First-principles data

When a Remeika phase La3Ru4Sn13(111) slab (top layer 3 Sn, then 3 Sn and, on the other side, top layer 3 Sn, then Sn and 3 Sn) is calculated with r2SCAN meta-GGA, the mean surface energy is 1.14 J/m² and the mean tensile surface stress averaged over directions is 0.5 N/m.

We ran r2SCAN+rVV10 with HSE06 band edges on Zr on Y's site in BaYCuTe2Se in Cmcm (in the growth that favours it most) (remark: further charges may be stable) and found that its formation energy with Fermi level at valence band top (charge +1) is -0.35 eV, its formation energy with Fermi level at valence band top (charge 0) is 0.61 eV and its formation energy with Fermi level at valence band top (charge -1) is 2.44 eV.

When the (101) surface of Cu2InGaTe4 in I-42m (ending in Te over Cu, from the bulk band edges) is calculated with r2SCAN+rVV10, the electron affinity is 5.07 eV.

When the V_As-V_Al complex in zinc-blende AlAs in F-43m, cubic is calculated with HSE06 hybrid DFT, the transition level above valence band (+2/+1) is 0.22 eV, the transition level below conduction band (+2/+1) is 1.87 eV, the transition level above valence band (+1/0) is 0.56 eV, the transition level below conduction band (+1/0) is 1.53 eV, the transition level above valence band (0/-2) is 1.20 eV and the transition level below conduction band (0/-2) is 0.89 eV.

We ran HSE06 hybrid DFT on the (100) surface of SrCo3(P2O7)2 in P21/c (ending in O (out of PO) over half a plane of Sr, P (out of PO) and O, from the bulk band edges) and found that its electron affinity is 2.60 eV.

When a neutral P vacancy in InPO4 in Pnma (P-rich) is calculated with r2SCAN meta-GGA, the formation energy is 12.94 eV.

We ran r2SCAN meta-GGA on paired Al-on-Y and Y-on-Al antisites in YAl3N4 in Cm, monoclinic (charge: 0) and found that its energy to exchange two nearby atoms is -1.92 eV.

We ran r2SCAN+rVV10 on the (11-1) surface of Cu2InGaTe2Se2 in C2 (ending in Cu over Te, from the bulk band edges) and found that its ionization energy is 4.85 eV.

When NaBNH5 in Pbca, orthorhombic is calculated with r2SCAN+rVV10, the exfoliation energy is 15.3 meV/Å², the exfoliation energy is 19 meV/atom, the layer ionisation energy is 5.16 eV and the layer electron affinity is 0.66 eV.

We ran r2SCAN meta-GGA on a C-type Sc2O3(111) slab (top layer 3 O, then 3 O and 3 O) and found that its filled surface states above valence top is 0.37 eV and its tensile surface stress averaged over directions is 1.5 N/m.

When Co on Zn's site in ZnGa2Se4 in P-42m is calculated with r2SCAN with HSE06 band edges (remark: further charges may be stable), the transition level above valence band (+1/0) is 0.28 eV, the transition level below conduction band (+1/0) is 1.89 eV, the transition level above valence band (0/-1) is 2.01 eV and the transition level below conduction band (0/-1) is 0.16 eV.

We ran r2SCAN with HSE06 band edges on O vacancy in aragonite CaCO3 in Pnma (site 8d at 0.09 0.03 0.82) and found that its transition level above valence band (-1/-2) is 5.38 eV and its transition level below conduction band (-1/-2) is 0.84 eV.